HSE06 gives P substituting for Se (site 1 of 3) in Pb4Sn3S4Se3 in Cm (1 in 9) (remark: doubtful: it includes the strain energy of another functional's geometry) an energy of substitution of 1.24 eV.
r2SCAN predicts that an aluminum dopant on a silicon site in NiRh4Si2 in R-3m (substituted fraction x = 1/8) (remark: doubtful: it includes the strain energy of another functional's geometry) has an energy of substitution of 0.20 eV.
optB86b-vdW predicts that a lead dopant on an indium site (6-fold site) in Ba2In2O5 in Ima2 (substituted fraction x = 1/8) (remark: doubtful: it includes the strain energy of another functional's geometry) has an energy of substitution of 1.92 eV.
PBEsol gives a zinc dopant on a tungsten site in monoclinic wolframite-type CuO4W in P2/c (substituted fraction x = 1/4) (remark: not the ground state; doubtful: two programs disagree under PBEsol) an energy of substitution of 7.55 eV.